Relaxed structures from a DFT study of a free-standing (011) film of 4 cation layers cut from polar orthorhombic (Pca21) ZrO2; polar axis c, bare, faces named by its polarization as cut

They can include metastable forms, forms that only their symmetry keeps from distorting, and reference structures, such as a clean host or a free molecule. Many lattices were held, and may come from another functional. Learned potentials proposed many of the starting structures, and made any amorphous part.

A film (16 O and 8 Zr atoms), relaxed in r2SCAN+rVV10:
24
Lattice="5.2732 0 0 0 7.1749 0 0 0 20.7" pbc="T T F"
O 0.166 1.418 6.996
O 3.827 5.191 7.653
O 3.007 2.486 7.764
Zr 4.867 3.233 7.768
Zr 5.244 6.775 7.791
O 1.041 4.984 7.895
O 4.014 0.017 9.292
O 1.399 0.073 9.252
Zr 2.555 5.405 9.293
Zr 2.702 1.798 9.585
O 4.709 2.824 9.665
O 1.957 3.582 10.09
O 4.058 5.198 10.852
Zr 5.201 7.113 11.216
O 1.497 5.68 11.295
O 3.552 1.206 11.438
O 1.005 1.692 11.646
Zr 0.255 3.774 11.551
Zr 2.921 5.434 12.81
O 4.046 3.439 12.929
O 4.758 6.31 12.937
Zr 2.554 1.89 13.003
O 1.57 3.78 13.165
O 2.361 0.035 13.704
